compound  space group  case  functional  result  experiment
Ba2 Ni1 O6 W1  #225  -  LDA  largest single-site spin moment (m_max) 1.565 Bohr magnetons  ordered moment = 2.3 μB (perovskite, for Ni, neutron diffraction)
C1 Mo1 N1 Ti1  #160  -  r2SCAN+rVV10  density of states within about 0.2 eV of the Fermi energy 0.369 states/eV per atom; Fermi-surface average of vF 5.494 10⁵ m/s  -
Li3N  P6/mmm  +3% biaxial strain in the (10-10) plane, other dimensions held  PBEsol  wavenumber of the lowest-lying optical phonon at the Brillouin zone centre (negative if imaginary) -73.77 cm-1  -
B2 Fe1 Ni1  #38  uniaxial strain ∥ [010]: +2.4%  PET-OMat-S (machine-learned potential)  volume per atom 8.0 Å³/atom  -